- β-Si<sub>3</sub>N<sub>4</sub>(0001) at surface densities of 6.0 F nm⁻² and 6.0 NH nm⁻², etch step (*N)SiF3 + HF(g) + H2O(g) → *NH + H2O(g) + SiF4(g) (HF breaking the last Si-N back bond, with H2O as the proton's relay; once the site has reacted with 2 HF), 1.50 nm² supercell: r2SCAN+rVV10 length of the new N-H bond in the product 1.01 Å